DFT results

When monoclinic BaLaScZrO₆ (space group Pc, No. 7) is calculated with HSE06, the computed least direct gap is 5.55 eV and the computed band gap with spin-orbit coupling is 5.53 eV.
When trigonal LuGeSe₃ (space group P3̄1m, No. 162) is calculated with r2SCAN+rVV10, the shear modulus is 18 GPa and the Young's modulus is 45 GPa.